compound; space group; case; theory; remark; result
amorphous indium zinc oxide with an atomic In:Zn ratio of 1:2; -; "Zn atom (with a share of the trapped electrons; neighbours O at 2.01, 2.04 and 2.04 Å; nearest metal Zn at 2.45 Å; 1.74 Å from the defect) at an O vacancy holding one H (charge -1; as H on metal; the missing O was bonded to 4 Zn; nearest metals Zn at 1.7 Å, Zn at 1.7 Å, Zn at 1.9 Å, Zn at 2.3 Å and Zn at 3.2 Å)"; r²SCAN; "not checked against measurements; a learned potential made the glass; it may ionize in a larger cell; metals trap two of the electrons, and in HSE06 such forms are almost never as stable as charge +1; without the cell's charged background, about 0.2 eV higher per unit of positive charge; with the core hole its sign may differ"; "initial-state Zn 1s core-level shift (CLS) from the mean Zn binding energy in the defect-free film 0.78 eV; initial-state chemical shift of the Zn 1s XPS binding energy from the same atom's defect-free value 0.69 eV"
bare Co(0001) surface; -; ordered monolayer of the carboxylic acid C12H24O3 (R-COOH → RCOO* + ½ H2, R = 11-hydroxyundecyl), 5.44 × 10¹⁴ molecules/cm², 2 per cell; rev-vdW-DF2; not checked against measurements; "grafting energy per molecule from the vapour onto the ungrafted surface (favourable when negative) -2.07 eV; SAM formation energy per area vs the unfunctionalized surface and gas-phase precursor (favorable when negative) -11.2 eV/nm²; Φ_bare 5.23 eV"
bare GaN(10-10); -; band of the antisymmetric deformation of CH3 bonded to Si (6 modes per cell) at the reacting site after the step SiMe3(NMe2) → SiMe3* + NMe2*, 1.0 nm² cell; r²SCAN+rVV10; the product may have lower forms; "ω_harm (lowest mode of the band) 1419 cm⁻¹; harmonic frequency ω of the band's highest-frequency mode 1471 cm⁻¹; harmonic vibrational frequency for an electric field normal to the surface 1467 cm⁻¹; harmonic IR band position for light polarized parallel to the surface 1435 cm⁻¹"
adsorbed OH on bare Cu(110); -; molecular adsorption, coverage 0.93 nm⁻²; RPBE; the same calculation in r2SCAN+rVV10 missed its lab check; binding energy to the surface (negative if bound) -2.99 eV
H₂O(aq) + Ga(OH)₂(OGaCl₂(H₂O))(H₂O)(aq) → GaCl₂(OH)(H₂O)(aq) + Ga(OH)₃(H₂O)(aq); -; undissociated solutes at 1 mol L⁻¹ in pure water, no explicit solvent molecules; LC-ωPBE-D3(BJ)/SMD//B3LYP-D4; checked against only a few measurements; reaction Gibbs energy ΔrG at 25 °C 42.6 kJ mol⁻¹
NiSi; No. 62; pair of substitutional arsenic (replacing silicon) and interstitial hydrogen atoms, MnP structure type, 96 lattice sites, pair separation 5.14 Å, no common host nearest neighbours, H with 3 Ni and 2 Si nearest neighbours; r²SCAN; -; d_min(H-Ni) 1.66 Å
α-quartz SiO₂(0001) with 9.7 geminal silanols per nm² after 6.3 OH per nm² were exchanged for F; -; one impact of a neutral 50 eV Ar atom, incident along the normal, aimed at a point 0.1 Å from the highest Si atom, on a line that passes 1.10 Å from F 0.1 Å above the top and 1.50 Å from O 0.4 Å below the top, slab at 0 K, depths below the host's highest atom, negative above it; r²SCAN molecular dynamics; one trajectory, not a mean; "projectile depth at 27.9 fs -0.07 Å; projectile depth at 47 fs -0.14 Å; projectile depth at 68 fs -0.50 Å; projectile depth at 92 fs -1.00 Å; projectile depth at 141.5 fs -2.13 Å; projectile depth at 165.5 fs -2.69 Å"
MgO; Fm-3m; Ti on Mg's site next to a vacancy of O, charge -1, spin 3/2, about C4v symmetry, nucleus: O with 5 Mg at 2.01 to 2.12 Å and 1 Ti at 2.24 Å, 2.24 Å from the atom with the most spin, mean of 4 alike; DD-PBE0 on HSE06 geometries; -; "¹⁷O hyperfine coupling (Axx + Ayy + Azz)/3 -1.75 MHz; anisotropic ¹⁷O hyperfine coupling constant b (A∥ = a + 2b) 1.26 MHz; quadrupolar coupling constant χ of oxygen-17 0.24 MHz; site spin magnetisation (Voronoi-cell integration) 0.067 electrons"
RuSi; Pm-3m; Re migration by the vacancy mechanism, on Ru's site, paired with a vacancy of Ru; optB86b-vdW on r²SCAN geometries; "not checked against measurements; activation energies built on it missed their lab check"; "migration energy for three-dimensional diffusion 4.16 eV; E_saddle,max (solute hops) − E_min (solute–vacancy pair) 4.16 eV"
monoclinic HfO2; P21/c; Ti on Hf's site next to interstitial N, charge +2, spin 1/2, about C1 symmetry, nucleus: Hf with 7 O at 2.03 to 2.43 Å, 3.23 Å from the atom with the most spin; r²SCAN on HSE06 geometries; the isotropic part lacks core polarization; "isotropic component of the ¹⁷⁷Hf hyperfine tensor 14.3 MHz; ¹⁷⁷Hf anisotropic hyperfine parameter b (A∥ = a + 2b) 1.33 MHz"
amorphous indium zinc oxide with an atomic In:Zn ratio of 2:1; -; "O atom (bonded to 2 In and 1 Zn; 3.63 Å from the defect) at an O vacancy holding one H (charge -1; as H on metal; the missing O was bonded to 3 In; nearest metals In at 1.7 Å, In at 2.3 Å, In at 2.5 Å, In at 3.0 Å and In at 3.0 Å)"; LAK on r²SCAN geometries; "such values missed their lab check; a learned potential made the glass; the structure isn't a minimum in HSE06; it may ionize in a larger cell; metals trap two of the electrons, and in HSE06 such forms are almost never as stable as charge +1"; oxygen-17 quadrupolar coupling C_Q 5.41 MHz
amorphous gallium zinc oxide with an atomic Ga:Zn ratio of 2:1; -; "O atom (of a hydroxyl; neighbours Ga at 1.84 Å (which has 4 O), Ga at 1.92 Å (5 O); H at 0.993 Å; 0.99 Å from the defect) at interstitial H (charge +1; as a hydroxyl; nearest metals Ga at 2.3 Å, Ga at 2.4 Å, Ga at 2.6 Å, Ga at 3.3 Å and Ga at 3.3 Å), 1 eV smearing, energy calibration from the experimental ZnO peak position"; r²SCAN with half a core hole; "not checked against measurements; a learned potential made the glass"; σ_abs at the only O K-edge peak 1.56 Mb